{"formula": "a-InGaZnO4", "case": "Ga atom (bonded to 4 O; 3.54 Å from the defect) at an O vacancy (charge +2; the missing O was bonded to 1 Ga and 3 Zn; nearest metals Zn at 2.1 Å, Zn at 2.6 Å, Zn at 2.7 Å, Ga at 2.9 Å and In at 3.5 Å)", "xc": "HSE06 on r2SCAN geometries", "remark": "such values missed their lab check; a learned potential made the glass", "⁷¹Ga quadrupolar coupling constant C_Q [MHz]": 19.0}
{"formula": "a-Ga2O3", "case": "Ga atom (bonded to 5 O; 2.89 Å from the defect) at interstitial H (charge -1; as a hydroxyl; nearest metals Ga at 2.4 Å, Ga at 2.6 Å, Ga at 2.7 Å, Ga at 2.8 Å and Ga at 2.9 Å)", "xc": "r²SCAN", "remark": "such values missed their lab check; a learned potential made the glass; metals trap two of the electrons, and in HSE06 such forms are almost never as stable as charge +1; includes a lasting rearrangement of the glass", "⁷¹Ga quadrupolar coupling constant C_Q [MHz]": 13.5, "η_Q": 0.76}
{"formula": "amorphous InGaZnO_x (In/Ga/Zn molar ratio 1/3/2)", "case": "Ga atom (bonded to 5 O at 1.82 to 2.26 Å), defect-free quenched configuration #3", "xc": "LAK on r2SCAN geometries", "remark": "such values missed their lab check; a learned potential made the glass", "⁷¹Ga quadrupolar coupling constant C_Q [MHz]": 29.3}
{"formula": "amorphous InGaZnO_x (In/Ga/Zn molar ratio 3/1/1)", "case": "Ga atom (bonded to 5 O; 3.45 Å from the defect) at interstitial H (charge -1; as H on metal; nearest metals In at 2.0 Å, In at 2.0 Å, In at 2.8 Å, In at 2.9 Å and In at 3.0 Å)", "xc": "HSE06 on r2SCAN geometries", "remark": "such values missed their lab check; a learned potential made the glass; usually not the lowest form at this charge; includes a lasting rearrangement of the glass", "⁷¹Ga quadrupolar coupling constant C_Q [MHz]": 6.6}
{"formula": "amorphous InGaZnO_x (In/Ga/Zn molar ratio 2/1/1)", "case": "Ga atom (bonded to 4 O at 1.85 to 1.93 Å), defect-free quenched configuration #4", "xc": "r²SCAN", "remark": "such values missed their lab check; a learned potential made the glass", "⁷¹Ga quadrupolar coupling constant C_Q [MHz]": 14.4, "η_Q": 0.65}